| Crystal | Symmetry | System | Functional | Result | measured |
|---|---|---|---|---|---|
| tetragonal Fr₂WOCl₅ | I4mm | at 2 GPa | DFT-r2SCAN | a-axis lattice constant 6.942 Å; cell parameter along the c axis 10.42 Å; D_calc 5.441 g/cc; ⟨d_NN⟩ 2.497 Å; min. Fr–1NN distance 3.481 Å; maximum distance from Fr to its first-shell neighbors 3.583 Å | - |
| 4H-SiC | - | at 5 GPa | DFT-r2SCAN | a-axis lattice constant 3.055 Å; cell parameter along the c axis 10.00 Å; D_calc 3.293 g/cc; ⟨d_NN⟩ 1.871 Å; min. Si–1NN distance 1.870 Å; maximum distance from Si to its first-shell neighbors 1.881 Å | SiC (4H, P63mc) at ambient pressure: a = 3.073, c = 10.053 Å (300 K, X-ray diffraction), density 3.21 g/cm³ |
| rhombohedral CdAl₄As₄S | R3m | -1% biaxial strain in the (10-10) plane | DFT-PBEsol | a-axis lattice constant 4.037 Å; cell parameter along the c axis 48.98 Å; D_calc 4.015 g/cc; ⟨d_NN⟩ 2.418 Å; min. Cd–1NN distance 2.539 Å; maximum distance from Cd to its first-shell neighbors 2.553 Å | - |
| monoclinic Cs₂SiS₃ | C2/m | - | DFT-r2SCAN | a-axis lattice constant 13.80 Å; lattice constant b 7.210 Å; cell parameter along the c axis 10.00 Å; D_calc 3.199 g/cc; ⟨d_NN⟩ 2.572 Å; angle β between the conventional lattice vectors a and c 125.5 degrees | - |